DFT results

compound	space group	system	functional	remark	result
TaW2	Fmmm, No. 69	-0.75% equibiaxial strain in (001)	EAM (force field)	-	lowest optical phonon frequency at Γ (imaginary shown as negative) 86.75 cm^-1
SiSn	Imm2	-	DFT-LDA	-	mean atomic volume 26 A^3/atom
NbWS2Te2	-	two-dimensional (2D) nanosheet, biaxially strained in plane by -1%	r2SCAN meta-GGA	doubtful	E_vac − EF 4.9 eV
PbSi3C2Ge2	Cmm2, No. 35	-	revPBE	-	average DOS within approximately ±0.2 eV of the Fermi level 0.267 states/eV per atom